First-principles data

crystal	space group	functional	remark	result
CuIn2Sn2	Fmm2	PET-OMAD-S (machine-learned potential)	-	volume per atom 23 A^3/atom
Sn2Ge3SiN8	No. 160	r²SCAN	without LO-TO splitting	highest Γ-point phonon frequency 904 1/cm